PtTa2(101) slab (space group I4/mmm), 13.7 Å film | PBEsol | mean density of states in a window of roughly ±0.2 eV centred on EF 0.832 states/eV per atom
In3NP2 (space group P3m1), neutral In vacancy (site 4 of 6), 36-atom cell, from the pure elements | PBEsol | defect formation energy 3.08 eV